According to vdW-DF-cx, a neutral vacancy on the sulfur sublattice (site 5 of 5) in TaW₃S₅Se₃ in Cm (24-atom cell, from the pure elements) (remark: doubtful: it includes the strain energy of another functional's geometry) has a defect formation energy of 4.13 eV.

At the DFT-LDA level, neutral interstitial calcium in Ca₃La₂ in R3̄m (35-atom cell, Ca-rich) (remark: doubtful: it includes the strain energy of another functional's geometry) shows a defect formation energy of 1.15 eV.

According to HSE, a neutral As-on-In antisite in InAl3As4 in I212121 (32-atom cell, from the pure elements) (remark: doubtful: it includes the strain energy of another functional's geometry) has a defect formation energy of 2.13 eV.

According to r²SCAN, a neutral carbon interstitial in ilmenite CdSnO₃ (40-atom cell, from the pure elements) (remark: doubtful) has a defect formation energy of 5.39 eV.

According to HSE, a neutral Ag-on-Se antisite in AgGaSe2 in P-4m2 (32-atom cell, from the pure elements) (remark: doubtful: it includes the strain energy of another functional's geometry) has a defect formation energy of 3.05 eV.

According to rVV10, a neutral vacancy on the selenium sublattice in ZrSSe in P6₃mc (24-atom cell, from the pure elements) has a defect formation energy of 3.30 eV.

At the r2SCAN+SOC level, neutral antisite germanium on the palladium sublattice (4-fold site) in CaPd₂GaGe in P4/nmm (30-atom cell, from the pure elements) (remark: doubtful: it includes the strain energy of another functional's geometry) shows a defect formation energy of 1.06 eV.

According to r²SCAN, neutral antisite carbon on the nitrogen sublattice in NiCN₂ in Cmcm (32-atom cell, from the pure elements) (remark: doubtful: it includes the strain energy of another functional's geometry) has a defect formation energy of 2.46 eV.

According to r2SCAN+D4, neutral interstitial mercury in ordered Mg₀.₂₅Hg₀.₇₅Se₀.₅Te₀.₅ in Cmm2 (32-atom cell, from the pure elements) (remark: doubtful) has a defect formation energy of 1.44 eV.

At the GGA-PBEsol level, neutral antisite hafnium on the tin sublattice in HfSnSi₂O₈ in Cmmm (48-atom cell, from the pure elements) (remark: doubtful) shows a defect formation energy of -5.21 eV.

At the DFT-LDA level, neutral interstitial selenium in LaAgSeTe in R3̄m (32-atom cell, from the pure elements) (remark: doubtful: it includes the strain energy of another functional's geometry) shows a defect formation energy of -0.15 eV.

According to r2SCAN+rVV10, a neutral B vacancy in YFe2BSi in I4mm (25-atom cell, from the pure elements) (remark: doubtful: it includes the strain energy of another functional's geometry) has a defect formation energy of 2.15 eV.

At the GGA-PBEsol level, a neutral vacancy on the magnesium sublattice in MgZrCu₄ in F4̄3m (24-atom cell, from the pure elements) shows a defect formation energy of 1.73 eV.

According to DFT-LDA, a neutral vacancy on the oxygen sublattice (site 4 of 4) in Mn₂CuAs₂O₈ in P1̄ (26-atom cell, from the pure elements) (remark: doubtful: it includes the strain energy of another functional's geometry) has a defect formation energy of 2.23 eV.

According to r2SCAN+SOC, neutral antisite thallium on the tellurium sublattice (site 2 of 2) in Tl₂Cu₂GeTe₄ in Fmm2 (36-atom cell, from the pure elements) (remark: doubtful: it includes the strain energy of another functional's geometry) has a defect formation energy of 1.21 eV.

At the r²SCAN level, neutral interstitial indium in Hf₆PtIn₂ in P6̄2m (27-atom cell, from the pure elements) shows a defect formation energy of 3.60 eV.